Relaxed structures from a DFT study of an O vacancy near the interface of amorphous Hf0.5Zr0.5O2 on amorphous SiO2

They can include metastable forms and reference structures, such as a clean host or a free molecule. Learned potentials proposed many of the starting structures, and made any amorphous part.

A reaction's end (HHf20O149Si35Zr20, charge +1), relaxed in r2SCAN:
225
Lattice="11 0 0 0 11 0 0 0 24.4819" pbc="T T T"
O 7.045 3.71 0.088
Hf 8.017 7.365 0.127
Si 7.998 2.39 0.2
Zr 3.279 10.755 0.262
O 0.761 8.677 0.485
O 1.192 3.301 0.566
Hf 4.311 7.587 0.937
O 7.036 1.27 0.954
O 9.309 2.813 1.101
Zr 10.609 4.67 1.163
O 6.228 7.994 1.242
O 1.567 0.26 1.322
Hf 10.784 10.289 1.271
O 9.041 8.736 1.398
O 8.685 5.863 1.482
Zr 7.272 10.103 1.49
O 3.977 0.872 1.902
O 3.378 9.246 1.944
O 9.085 0.164 2.014
Zr 2.239 2.141 2.08
O 0.616 5.948 2.342
O 4.217 3.342 2.508
O 3.407 6.692 2.513
Hf 5.684 1.939 2.732
O 0.237 1.648 3.024
O 7.39 3.012 2.994
O 0.224 9.117 2.982
O 5.84 10.803 2.96
Hf 9.273 1.928 3.115
O 9.801 4.171 3.249
Hf 7.858 4.993 3.167
Hf 1.661 7.657 3.292
O 7.547 9.145 3.324
O 1.716 3.626 3.443
Zr 9.346 8.283 3.436
O 5.926 5.482 3.613
Zr 3.712 10.472 3.554
Zr 3.918 5.014 3.671
O 2.574 1.058 3.972
O 8.325 6.647 4.318
O 8.204 0.625 4.389
Zr 0.354 5.04 4.393
O 10.93 7.155 4.516
O 2.739 8.777 4.579
O 5.391 1.699 4.689
O 2.181 6.024 4.69
Zr 6.697 10.129 4.89
Hf 1.131 2.045 4.998
O 9.991 2.384 5.225
O 4.694 10.199 5.287
O 3.89 3.892 5.402
O 7.578 4.409 5.418
O 9.244 9.099 5.377
O 6.155 8.191 5.502
O 0.305 0.211 5.635
O 4.471 6.303 5.634
Zr 6.519 6.224 5.668
O 1.264 3.902 5.885
Zr 9.23 0.397 6.114
O 10.151 5.323 6.109
Hf 4.141 8.371 6.188
Zr 9.831 7.344 6.333
Hf 4.469 2.207 6.387
O 2.425 1.625 6.647
Zr 8.982 3.657 6.583
Hf 2.769 5.177 6.639
O 7.299 10.676 6.769
O 8.018 6.747 7.109
O 8.393 1.847 7.231
O 0.5 8.113 7.217
Zr 0.97 10.16 7.169
O 2.878 9.688 7.345
O 3.178 7.017 7.55
O 4.795 0.631 7.71
O 5.936 2.896 7.662
O 9.969 10.442 7.816
O 3.434 3.656 8.017
O 5.102 8.753 7.992
O 0.043 2.963 8.121
O 1.25 5.505 8.069
O 5.795 5.751 8.2
Zr 6.785 0.98 8.323
Zr 1.824 2.27 8.542
O 8.813 4.238 8.545
O 1.232 0.352 8.805
Hf 1.649 7.41 8.866
Hf 7.771 6.02 9.012
Hf 4.05 10.268 9.006
Hf 5.108 4.007 9.331
Zr 10.821 4.637 9.295
O 9.779 6.513 9.292
Hf 4.892 7.335 9.412
O 8.42 1.116 9.734
H 3.412 1.36 9.667
O 3.154 8.478 9.72
O 0.42 8.91 9.741
O 6.083 10.43 9.666
Zr 10.199 10.727 9.815
O 6.925 7.577 9.892
O 3.789 5.763 10.023
O 5.917 2.18 10.162
O 6.888 4.591 10.261
O 1.409 3.546 10.366
O 1.063 6.238 10.553
Hf 7.995 2.892 10.663
O 9.068 9.273 10.761
O 9.838 3.708 10.974
Zr 10.394 7.623 11.023
O 10.912 0.956 11.112
O 3.986 3.62 11.105
Zr 7.057 9.36 11.093
O 5.078 8.335 11.333
O 3.873 10.625 11.277
Hf 2.582 5.064 11.543
Hf 4.267 1.688 11.553
Hf 0.285 2.649 11.971
O 8.917 6.618 12.01
Si 4.145 9.323 12.237
O 7.32 10.914 12.26
O 2.392 1.88 12.415
O 7.871 2.443 12.536
O 0.378 7.79 12.691
O 5.452 1.604 13.07
O 1.011 4.362 13.071
O 3.457 5.911 13.095
O 7.236 8.212 13.093
O 2.893 8.723 13.054
Si 7.027 1.208 13.175
Si 8.362 7.052 13.445
O 5.19 9.755 13.437
O 0.309 1.895 13.822
Si 1.841 1.425 13.914
O 1.96 10.856 14.082
Si 6.115 8.688 14.232
O 9.624 4.169 14.348
O 7.678 5.87 14.298
Si 0.055 7.582 14.252
O 9.45 7.799 14.397
Si 2.302 9.348 14.45
Si 0.221 4.56 14.534
Si 4.293 6.045 14.468
O 5.307 7.33 14.491
O 7.465 0.924 14.695
O 5.048 4.619 14.685
O 0.416 6.132 14.817
O 2.776 2.173 14.972
O 0.971 8.652 15.026
Si 8.382 4.749 15.247
O 6.98 9.407 15.393
O 3.408 9.298 15.627
O 7.198 3.786 15.826
O 3.442 6.285 15.844
O 0.676 3.839 15.901
Si 7.64 10.849 15.87
Si 5.581 3.903 16.05
O 4.924 2.446 16.349
O 9.188 10.87 16.37
Si 3.374 1.994 16.465
O 9.115 5.416 16.519
O 3.074 0.499 16.968
O 0.284 1.412 16.954
Si 3.354 9.93 17.12
O 6.815 0.29 17.178
Si 0.872 2.927 17.216
O 5.052 4.816 17.301
Si 4.179 6.195 17.297
O 2.477 2.91 17.459
O 5.285 7.353 17.543
Si 9.989 0.635 17.567
O 4.754 9.843 17.841
O 2.355 9.06 18.043
Si 8.904 5.7 18.088
O 7.579 6.53 18.305
Si 6.158 10.375 18.317
O 9.132 1.79 18.354
O 3.074 6.467 18.45
O 0.14 3.46 18.566
O 10.159 6.55 18.62
O 7.009 9.034 18.645
Si 6.418 7.523 18.689
O 10.356 10.554 18.717
O 8.692 4.324 18.896
Si 2.575 7.87 19.134
Si 9.674 3.087 19.176
O 5.964 0.252 19.639
O 1.184 7.601 19.841
Si 10.646 7.223 19.994
O 5.88 7.131 20.172
Si 9.877 10.193 20.225
O 3.611 8.368 20.296
O 9.846 8.586 20.366
O 8.408 10.762 20.575
Si 7.004 0.512 20.826
O 9.673 2.85 20.795
O 7.196 2.099 20.936
O 10.448 6.156 21.207
Si 4.699 7.562 21.192
O 10.917 10.894 21.259
Si 8.361 2.854 21.755
O 3.931 6.286 21.83
O 7.82 4.328 22.128
O 6.316 10.99 22.184
O 5.375 8.514 22.344
Si 0.429 0.331 22.716
O 0.998 1.868 22.714
O 1.043 7.5 22.674
O 5.201 4.223 22.791
Si 10.659 6.592 22.754
O 2.595 4.116 22.898
Si 3.879 5.146 22.994
Si 6.102 9.728 23.134
O 1.726 10.276 23.052
O 8.548 2.058 23.178
Si 6.691 4.633 23.26
O 9.429 7.465 23.271
Si 1.957 2.817 23.634
Si 1.599 8.662 23.611
O 6.769 6.173 23.654
O 10.787 5.362 23.816
O 10.425 0.022 23.916
O 7.481 9.332 23.902
O 3.178 8.599 23.988
O 3.069 1.814 24.276
O 3.93 5.914 24.415
O 5.244 10.243 24.437

A reaction's end (HHf20O149Si35Zr20, charge +1), relaxed in r2SCAN:
225
Lattice="11 0 0 0 11 0 0 0 24.4819" pbc="T T T"
O 7.062 3.7 0.088
Hf 8.038 7.364 0.133
Si 8.022 2.383 0.196
Zr 3.3 10.754 0.255
O 0.787 8.673 0.498
O 1.209 3.298 0.564
O 7.062 1.261 0.946
Hf 4.335 7.59 0.926
O 9.332 2.803 1.1
Zr 10.624 4.663 1.159
O 1.587 0.26 1.325
O 6.254 8 1.25
Hf 10.807 10.289 1.281
O 9.059 8.723 1.418
O 8.702 5.836 1.456
Zr 7.293 10.099 1.498
O 4.001 0.875 1.893
O 3.418 9.257 1.92
O 9.105 0.157 2.033
Zr 2.26 2.141 2.081
O 0.617 5.952 2.343
O 4.233 3.344 2.498
O 3.419 6.694 2.493
Hf 5.705 1.941 2.716
O 0.255 1.651 3.031
O 7.412 3.007 2.985
O 0.244 9.123 2.994
O 5.875 10.815 2.958
Hf 9.294 1.926 3.125
Hf 7.872 4.991 3.143
O 9.814 4.165 3.249
Hf 1.678 7.655 3.281
O 7.575 9.161 3.346
O 1.733 3.633 3.436
Zr 9.371 8.303 3.468
Zr 3.74 10.474 3.544
O 5.941 5.487 3.587
Zr 3.932 5.019 3.655
O 2.599 1.063 3.97
O 8.348 6.644 4.294
O 8.24 0.633 4.423
Zr 0.361 5.046 4.388
O 10.953 7.164 4.539
O 2.792 8.769 4.529
O 5.421 1.71 4.678
O 2.199 6.032 4.677
Zr 6.734 10.143 4.911
Hf 1.153 2.059 5.001
O 10.002 2.392 5.25
O 4.735 10.198 5.265
O 3.898 3.903 5.39
O 7.569 4.404 5.399
O 9.266 9.101 5.431
O 6.202 8.196 5.503
O 0.328 0.217 5.633
Zr 6.543 6.231 5.646
O 4.496 6.3 5.623
O 1.27 3.922 5.873
O 10.149 5.313 6.102
Zr 9.254 0.428 6.155
Hf 4.179 8.364 6.162
Hf 4.489 2.224 6.362
Zr 9.86 7.334 6.356
O 2.447 1.664 6.625
Zr 8.959 3.667 6.575
Hf 2.78 5.191 6.627
O 7.351 10.665 6.811
O 8.034 6.736 7.099
O 0.494 8.186 7.242
O 2.907 9.644 7.2
Zr 1.044 10.213 7.175
O 8.377 1.866 7.258
O 3.192 7.017 7.554
O 4.789 0.642 7.675
O 5.929 2.909 7.668
O 10.135 10.661 7.919
O 3.438 3.687 8.025
O 1.235 5.535 8.028
O 5.082 8.807 7.971
O 0.13 2.906 8.165
O 5.806 5.769 8.201
Zr 6.747 0.979 8.348
O 8.838 4.243 8.546
Zr 1.933 2.263 8.589
O 1.821 0.244 8.81
Hf 1.626 7.424 8.856
Hf 7.777 6.05 9.019
Hf 3.882 10.347 8.96
Hf 5.126 4.039 9.34
Zr 10.854 4.623 9.269
O 9.799 6.526 9.254
Hf 4.877 7.387 9.358
H 3.594 1.511 9.681
O 3.112 8.518 9.679
O 6.011 10.488 9.709
O 8.412 1.099 9.77
O 0.374 8.938 9.773
O 6.912 7.619 9.863
Zr 10.086 10.71 9.909
O 3.798 5.793 10.02
O 5.973 2.228 10.168
O 6.911 4.628 10.265
O 1.469 3.585 10.371
O 1.061 6.245 10.531
Hf 8.013 2.921 10.648
O 8.998 9.228 10.8
O 0.088 0.997 10.915
O 9.879 3.701 10.952
Zr 10.377 7.605 11.016
O 4.037 3.655 11.14
Zr 6.969 9.383 11.109
O 5.026 8.339 11.301
O 3.815 10.656 11.286
Hf 2.612 5.092 11.531
Hf 4.303 1.709 11.564
Hf 0.332 2.654 11.934
O 8.905 6.578 11.993
Si 4.106 9.338 12.209
O 7.412 10.91 12.278
O 2.428 1.905 12.418
O 7.928 2.451 12.519
O 0.378 7.765 12.677
O 5.518 1.596 13.057
O 0.999 4.351 13.066
O 3.447 5.924 13.114
O 7.215 8.183 13.072
O 2.887 8.713 13.054
Si 7.094 1.213 13.167
Si 8.347 7.03 13.422
O 5.207 9.754 13.371
O 0.304 1.847 13.758
Si 1.848 1.42 13.896
O 1.981 10.854 14.064
Si 0.045 7.575 14.238
Si 6.11 8.691 14.208
O 9.615 4.168 14.349
O 7.664 5.86 14.292
O 9.437 7.787 14.366
Si 2.294 9.343 14.445
Si 0.212 4.56 14.525
Si 4.286 6.055 14.482
O 5.292 7.349 14.504
O 7.519 0.951 14.697
O 5.046 4.631 14.694
O 0.411 6.13 14.816
O 2.755 2.173 14.974
O 0.951 8.659 15.008
Si 8.375 4.749 15.247
O 6.978 9.429 15.356
O 3.398 9.292 15.622
O 7.195 3.786 15.833
O 0.669 3.824 15.883
O 3.442 6.287 15.863
Si 7.655 10.855 15.857
Si 5.578 3.904 16.053
O 4.916 2.446 16.338
O 9.197 10.845 16.378
Si 3.367 1.992 16.46
O 9.109 5.427 16.514
O 0.284 1.404 16.944
O 3.073 0.496 16.962
Si 3.359 9.927 17.115
O 6.822 0.295 17.16
Si 0.868 2.921 17.204
O 5.053 4.809 17.312
Si 4.186 6.193 17.311
O 2.472 2.908 17.455
O 5.298 7.348 17.547
Si 9.996 0.623 17.566
O 4.766 9.845 17.821
O 2.369 9.059 18.048
Si 8.912 5.699 18.087
O 9.135 1.777 18.349
O 7.598 6.54 18.321
Si 6.167 10.381 18.302
O 3.089 6.468 18.469
O 0.136 3.456 18.552
O 10.177 6.533 18.621
O 7.019 9.041 18.634
Si 6.431 7.529 18.691
O 10.377 10.552 18.721
O 8.69 4.315 18.882
Si 2.587 7.874 19.145
Si 9.673 3.08 19.166
O 5.975 0.258 19.625
O 1.192 7.608 19.847
Si 10.655 7.219 19.993
O 5.894 7.142 20.174
Si 9.887 10.187 20.224
O 3.621 8.375 20.308
O 9.848 8.58 20.359
O 8.418 10.762 20.563
Si 7.014 0.51 20.816
O 9.678 2.849 20.785
O 7.203 2.097 20.938
O 10.462 6.154 21.209
Si 4.712 7.562 21.197
O 10.921 10.883 21.269
Si 8.371 2.853 21.752
O 3.947 6.281 21.825
O 7.832 4.326 22.129
O 6.329 10.977 22.171
O 5.395 8.502 22.356
Si 0.437 0.326 22.722
O 1.006 1.863 22.716
O 1.056 7.499 22.68
O 5.217 4.221 22.794
Si 10.675 6.587 22.756
O 2.61 4.112 22.894
Si 3.893 5.143 22.992
Si 6.125 9.724 23.133
O 1.735 10.274 23.057
O 8.57 2.056 23.172
Si 6.706 4.629 23.265
O 9.446 7.462 23.275
Si 1.971 2.813 23.631
Si 1.614 8.659 23.616
O 6.784 6.168 23.666
O 10.807 5.355 23.812
O 10.436 0.017 23.927
O 7.504 9.332 23.904
O 3.196 8.597 23.978
O 3.085 1.811 24.268
O 3.945 5.914 24.41
O 5.264 10.242 24.431

A reaction's end (HHf20O149Si35Zr20, charge +1), relaxed in r2SCAN:
225
Lattice="11 0 0 0 11 0 0 0 24.4819" pbc="T T T"
O 7.065 3.705 0.088
Hf 8.053 7.354 0.124
Si 8.015 2.384 0.2
Zr 3.325 10.754 0.251
O 0.792 8.69 0.48
O 1.222 3.291 0.552
Hf 4.346 7.582 0.913
O 7.062 1.27 0.966
O 9.333 2.806 1.09
Zr 10.641 4.654 1.161
O 6.263 7.986 1.215
O 1.629 0.252 1.317
Hf 10.83 10.305 1.281
O 9.088 8.73 1.378
O 8.707 5.866 1.501
Zr 7.309 10.098 1.469
O 4.042 0.867 1.89
O 3.435 9.246 1.929
O 9.107 0.153 2.007
Zr 2.293 2.135 2.065
O 0.628 5.956 2.332
O 4.261 3.339 2.518
O 3.452 6.681 2.491
Hf 5.729 1.938 2.76
O 0.268 1.62 2.984
O 7.432 3.009 3.019
O 0.263 9.113 2.971
O 5.912 10.797 2.974
Hf 9.306 1.92 3.1
O 9.839 4.148 3.243
Hf 7.901 5.005 3.205
Hf 1.716 7.665 3.28
O 7.579 9.076 3.281
O 1.725 3.609 3.417
Zr 9.399 8.248 3.407
Zr 3.785 10.461 3.544
Zr 3.976 5.024 3.676
O 5.976 5.458 3.668
O 2.638 1.057 3.965
O 8.425 6.624 4.337
O 8.245 0.599 4.384
Zr 0.377 5.053 4.372
O 0.001 7.183 4.526
O 2.824 8.763 4.54
O 5.402 1.707 4.717
O 2.212 6.02 4.659
Zr 6.8 10.028 4.868
Hf 1.169 2.055 4.957
O 10.04 2.349 5.214
O 4.804 10.137 5.25
O 3.878 3.873 5.392
O 9.242 9.114 5.356
O 0.358 0.169 5.522
O 7.639 4.388 5.48
O 6.238 8.115 5.532
O 4.47 6.283 5.617
Zr 6.54 6.151 5.804
O 1.265 3.9 5.856
Zr 9.321 0.37 6.064
O 10.184 5.338 6.087
Hf 4.218 8.338 6.174
Zr 9.893 7.369 6.322
Hf 4.439 2.191 6.388
Zr 9.084 3.645 6.6
Hf 2.767 5.201 6.611
O 2.381 1.543 6.657
O 7.436 10.56 6.783
O 8.374 1.833 7.13
O 8.105 6.762 7.132
Zr 1.182 10.402 7.149
O 0.471 8.329 7.218
O 2.923 9.561 7.249
O 4.808 0.548 7.615
O 3.242 6.992 7.595
O 5.869 2.804 7.758
O 10.267 10.795 7.896
O 3.384 3.691 7.965
O 1.195 5.638 7.973
O 5.849 5.794 8.034
O 5.131 8.781 8.002
Zr 6.809 0.894 8.159
O 0.162 2.998 8.192
O 8.839 4.197 8.568
Zr 1.985 2.264 8.698
Hf 1.603 7.52 8.785
O 1.993 0.267 8.904
Hf 7.734 5.984 8.996
Hf 3.945 10.317 8.999
Zr 10.896 4.67 9.285
O 9.758 6.503 9.315
Hf 4.849 7.312 9.326
Hf 4.925 3.856 9.439
O 8.389 1.112 9.661
O 3.123 8.484 9.694
O 6.059 10.559 9.719
O 0.359 8.987 9.804
O 6.867 7.523 9.901
Zr 10.081 10.72 9.878
O 3.826 5.67 10
O 6.802 4.488 10.168
H 6.034 1.074 10.351
O 6.006 2.076 10.395
O 1.453 3.634 10.455
O 1.093 6.314 10.491
Hf 8.066 2.927 10.562
O 8.972 9.218 10.747
O 0.022 1.069 10.867
O 9.857 3.787 10.972
Zr 10.373 7.604 11.013
Zr 6.971 9.326 11.111
O 5.004 8.36 11.286
O 3.821 10.687 11.272
O 4.042 3.724 11.418
Hf 2.581 5.151 11.585
Hf 4.073 1.757 11.715
Hf 0.236 2.693 11.975
O 8.891 6.604 12.016
Si 4.095 9.366 12.203
O 7.374 10.894 12.228
O 7.976 2.408 12.441
O 2.229 1.829 12.499
O 0.366 7.714 12.7
O 5.498 1.587 13.039
O 2.836 8.816 13.039
Si 7.08 1.22 13.108
O 0.98 4.351 13.102
O 7.193 8.194 13.084
O 3.375 6.041 13.158
Si 8.331 7.046 13.442
O 5.187 9.767 13.373
O 0.126 1.907 13.816
Si 1.634 1.385 13.986
O 1.66 10.814 14.128
Si 6.092 8.72 14.219
O 9.563 4.163 14.348
O 7.636 5.882 14.311
Si 0.021 7.536 14.259
O 9.42 7.803 14.386
Si 4.243 6.112 14.512
O 5.27 7.387 14.538
Si 2.215 9.358 14.45
O 7.527 0.955 14.639
Si 0.159 4.534 14.55
O 4.981 4.67 14.687
O 0.345 6.094 14.859
O 2.642 2.076 15.015
O 0.967 8.556 15.059
Si 8.33 4.748 15.25
O 6.974 9.456 15.352
O 3.359 9.407 15.585
O 7.137 3.783 15.801
Si 7.662 10.888 15.824
O 0.614 3.804 15.909
O 3.421 6.333 15.907
Si 5.524 3.912 16.025
O 4.856 2.452 16.28
O 9.203 10.869 16.35
Si 3.322 1.987 16.484
O 9.065 5.394 16.531
O 0.292 1.395 16.972
O 6.842 0.331 17.139
O 3.068 0.521 17.08
Si 3.364 9.947 17.113
Si 0.849 2.921 17.234
O 5.023 4.794 17.308
Si 4.182 6.192 17.342
O 2.455 2.944 17.461
Si 9.988 0.617 17.566
O 5.311 7.328 17.571
O 4.811 9.83 17.725
O 2.407 9.044 18.041
Si 8.909 5.68 18.105
O 9.127 1.771 18.35
Si 6.185 10.388 18.258
O 7.614 6.543 18.362
O 3.1 6.458 18.515
O 0.125 3.447 18.586
O 10.192 6.504 18.618
O 7.04 9.051 18.601
Si 6.448 7.543 18.701
O 10.352 10.533 18.713
O 8.68 4.303 18.909
Si 9.659 3.064 19.185
Si 2.596 7.877 19.16
O 5.966 0.243 19.593
O 1.186 7.635 19.839
Si 10.658 7.209 19.986
O 5.912 7.182 20.189
Si 9.872 10.169 20.222
O 3.623 8.387 20.325
O 9.832 8.561 20.35
O 8.402 10.745 20.561
Si 6.994 0.49 20.796
O 9.667 2.812 20.799
O 7.185 2.076 20.931
O 10.485 6.145 21.206
Si 4.716 7.567 21.206
O 10.91 10.868 21.263
Si 8.353 2.823 21.755
O 3.953 6.272 21.807
O 7.83 4.304 22.121
O 6.298 10.952 22.144
O 5.388 8.483 22.387
Si 0.451 0.323 22.706
O 1.029 1.857 22.693
O 1.075 7.49 22.679
O 5.222 4.215 22.787
Si 10.69 6.585 22.753
O 2.615 4.107 22.879
Si 3.897 5.137 22.978
O 1.751 10.273 23.032
Si 6.132 9.714 23.132
O 8.542 2.029 23.176
Si 6.711 4.623 23.258
O 9.457 7.459 23.259
Si 1.983 2.807 23.619
O 6.804 6.162 23.647
Si 1.624 8.666 23.605
O 10.808 5.354 23.816
O 10.463 0.035 23.926
O 7.522 9.332 23.884
O 3.205 8.607 23.98
O 3.102 1.813 24.265
O 3.947 5.913 24.393
O 5.295 10.243 24.442

A reaction's end (HHf20O149Si35Zr20, charge +1), relaxed in HSE06:
225
Lattice="11 0 0 0 11 0 0 0 24.4819" pbc="T T T"
O 7.051 3.693 0.095
Hf 8.037 7.37 0.142
Si 8.016 2.384 0.203
Zr 3.307 10.761 0.263
O 0.783 8.691 0.504
O 1.198 3.292 0.573
Hf 4.339 7.601 0.924
O 7.062 1.262 0.957
O 9.324 2.811 1.104
Zr 10.62 4.665 1.156
O 1.599 0.256 1.333
O 6.254 8.02 1.252
Hf 10.811 10.302 1.292
O 9.042 8.727 1.433
O 8.715 5.834 1.463
Zr 7.293 10.102 1.509
O 3.995 0.891 1.904
O 3.453 9.283 1.908
O 9.095 0.155 2.029
Zr 2.243 2.126 2.09
O 0.631 5.922 2.34
O 4.225 3.367 2.528
O 3.425 6.702 2.491
Hf 5.692 1.952 2.718
O 0.239 1.604 3.033
O 7.407 3.01 2.991
O 0.234 9.11 2.991
O 5.876 10.826 2.958
Hf 9.29 1.917 3.124
Hf 7.886 4.984 3.145
O 9.818 4.159 3.247
Hf 1.669 7.639 3.282
O 1.683 3.586 3.442
O 7.58 9.187 3.358
Zr 9.367 8.321 3.477
Zr 3.739 10.478 3.537
O 5.958 5.515 3.582
Zr 3.969 5.048 3.663
O 2.585 1.05 3.963
O 8.342 6.663 4.284
O 8.252 0.627 4.434
Zr 0.376 5.029 4.37
O 10.95 7.146 4.514
O 2.8 8.767 4.498
O 5.416 1.709 4.677
O 2.208 6.02 4.662
Zr 6.725 10.165 4.906
Hf 1.151 2.05 5.005
O 4.73 10.195 5.246
O 9.999 2.389 5.253
O 3.911 3.923 5.384
O 7.57 4.429 5.392
O 9.293 9.082 5.43
O 6.207 8.223 5.507
O 4.52 6.315 5.61
Zr 6.565 6.272 5.612
O 0.327 0.225 5.686
O 1.273 3.926 5.864
O 10.149 5.303 6.06
Zr 9.25 0.447 6.17
Hf 4.171 8.371 6.151
Zr 9.865 7.316 6.326
Hf 4.495 2.241 6.362
O 2.468 1.7 6.616
Zr 8.955 3.679 6.553
Hf 2.777 5.187 6.618
O 7.354 10.688 6.795
O 8.046 6.73 7.087
O 0.475 8.166 7.237
O 2.881 9.639 7.185
Zr 1.012 10.188 7.207
O 8.374 1.884 7.251
O 3.182 7.011 7.536
O 4.793 0.649 7.669
O 5.932 2.904 7.68
O 10.115 10.662 7.93
O 3.449 3.695 8.021
O 1.231 5.528 8.028
O 5.062 8.805 7.963
O 0.157 2.906 8.18
O 5.805 5.769 8.23
Zr 6.742 0.98 8.341
O 8.871 4.265 8.503
Zr 1.949 2.269 8.569
O 1.824 0.255 8.788
Hf 1.624 7.413 8.849
Hf 3.88 10.339 8.937
Hf 7.784 6.042 9.01
Hf 5.133 4.037 9.344
Zr 10.862 4.616 9.273
O 9.8 6.507 9.285
Hf 4.877 7.385 9.356
H 3.594 1.524 9.676
O 3.111 8.514 9.665
O 6.023 10.479 9.682
O 8.403 1.083 9.756
O 0.364 8.933 9.754
O 6.909 7.615 9.853
Zr 10.067 10.705 9.913
O 3.802 5.795 10.032
O 5.975 2.22 10.17
O 6.94 4.604 10.246
O 1.473 3.582 10.375
O 1.063 6.242 10.526
Hf 8.015 2.893 10.654
O 8.997 9.223 10.792
O 0.058 0.97 10.935
O 9.884 3.672 10.928
Zr 10.377 7.606 11.008
O 4.042 3.655 11.14
Zr 6.969 9.375 11.081
O 5.032 8.357 11.293
O 3.83 10.662 11.28
Hf 2.614 5.091 11.532
Hf 4.306 1.71 11.568
Hf 0.341 2.639 11.928
O 8.912 6.588 11.986
Si 4.113 9.348 12.21
O 7.385 10.892 12.255
O 2.428 1.899 12.427
O 7.94 2.419 12.516
O 0.375 7.755 12.664
O 2.888 8.73 13.049
O 5.526 1.592 13.055
O 0.98 4.34 13.068
O 3.445 5.913 13.123
O 7.212 8.18 13.054
Si 7.094 1.189 13.159
Si 8.349 7.035 13.411
O 5.202 9.749 13.384
O 0.306 1.851 13.758
Si 1.843 1.418 13.903
O 1.961 10.852 14.064
Si 0.042 7.568 14.222
Si 6.115 8.684 14.197
O 7.671 5.864 14.279
O 9.438 7.792 14.35
O 9.605 4.166 14.377
Si 2.286 9.347 14.441
Si 0.201 4.553 14.528
Si 4.289 6.054 14.485
O 5.296 7.344 14.493
O 7.536 0.917 14.679
O 5.045 4.632 14.703
O 0.398 6.124 14.805
O 2.752 2.156 14.985
O 0.949 8.648 14.991
Si 8.367 4.765 15.257
O 6.993 9.408 15.342
O 3.373 9.305 15.631
O 7.188 3.802 15.839
Si 7.663 10.833 15.848
O 0.666 3.828 15.889
O 3.458 6.296 15.869
Si 5.573 3.907 16.061
O 4.908 2.453 16.343
O 9.196 10.838 16.39
Si 3.365 1.991 16.471
O 9.08 5.465 16.52
O 0.277 1.409 16.942
O 3.081 0.501 16.988
O 6.81 0.274 17.134
Si 3.351 9.931 17.125
Si 0.863 2.92 17.207
O 5.047 4.806 17.319
Si 4.198 6.196 17.316
O 2.465 2.907 17.458
Si 9.998 0.624 17.57
O 5.322 7.332 17.557
O 4.762 9.83 17.82
Si 8.914 5.705 18.099
O 2.368 9.066 18.066
Si 6.163 10.375 18.289
O 9.136 1.775 18.351
O 7.613 6.545 18.384
O 3.102 6.482 18.469
O 0.137 3.445 18.56
O 10.185 6.527 18.635
O 7.014 9.043 18.637
Si 6.436 7.531 18.711
O 10.393 10.564 18.727
O 8.697 4.309 18.866
Si 9.671 3.077 19.167
Si 2.591 7.877 19.154
O 5.989 0.269 19.599
O 1.201 7.593 19.85
Si 10.664 7.22 20.001
O 5.889 7.158 20.19
Si 9.9 10.194 20.226
O 3.616 8.374 20.323
O 9.87 8.589 20.356
O 8.428 10.762 20.552
Si 7.02 0.5 20.799
O 9.661 2.854 20.786
O 7.198 2.083 20.949
O 10.466 6.168 21.225
Si 4.705 7.562 21.211
O 10.923 10.889 21.281
Si 8.359 2.848 21.757
O 3.944 6.274 21.826
O 7.816 4.318 22.135
O 6.33 10.942 22.137
O 5.385 8.486 22.382
Si 0.447 0.335 22.729
O 1.019 1.868 22.718
O 1.049 7.519 22.693
O 5.213 4.225 22.806
Si 10.675 6.603 22.769
O 2.612 4.112 22.914
Si 3.891 5.146 22.999
Si 6.122 9.721 23.132
O 1.742 10.284 23.066
O 8.562 2.061 23.18
Si 6.701 4.625 23.276
O 9.441 7.468 23.284
Si 1.971 2.814 23.646
Si 1.61 8.677 23.627
O 6.792 6.157 23.69
O 10.81 5.375 23.829
O 10.454 0.031 23.937
O 7.493 9.338 23.916
O 3.187 8.613 23.994
O 3.075 1.813 24.293
O 3.946 5.929 24.407
O 5.255 10.268 24.408
